[r²SCAN+rVV10] β-phase ZrF4(100) with a single added ZrF4 unit, added Zr atom (originally bonded to 6 F) carrying 3 HCOO (the surface has 3 F fewer), simulation cell with a 1.54 nm² cross-section parallel to the surface: Zr Bader charge = 2.84 e, total Bader charge on the ligands = -1.94 e, outward displacement of the Zr atom = 0.23 Å, d_min(Zr–surface) = 2.05 Å, number of bonds still linking the Zr atom to the surface = 3
[r²SCAN+rVV10] β-phase ZrF4(100) with a single added ZrF4 unit, added Zr atom (originally bonded to 6 F) carrying 1 NMe3, simulation cell with a 1.54 nm² cross-section parallel to the surface: Zr Bader charge = 2.81 e, total Bader charge on the ligands = 0.18 e, outward displacement of the Zr atom = 0.12 Å, d_min(Zr–surface) = 2.13 Å, number of bonds still linking the Zr atom to the surface = 4
[r²SCAN+rVV10] fluorine-terminated m-ZrO2(-111) with a F surface density of 18.0 nm⁻², top Zr atom (originally bonded to 6 F; already out on the surface, 6.4 Å from its lattice site) carrying 1 py (py = pyridine), rebuilt surface geometry, in-plane cell area 1.33 nm² (remark: includes a rearrangement of the surface; the surface has many rebuilt forms, and lower ones may exist; the surface is metastable, as it has a lower form): Zr Bader charge = 2.81 e, total Bader charge on the ligands = 0.18 e, outward displacement of the Zr atom = -0.38 Å, d_min(Zr–surface) = 2.09 Å, number of bonds still linking the Zr atom to the surface = 3
[r²SCAN+rVV10] rock-salt PbSe in Fm-3m, Zr on Pb's site: Bader charge of the Zr atom in charge state +2 = 2.04 e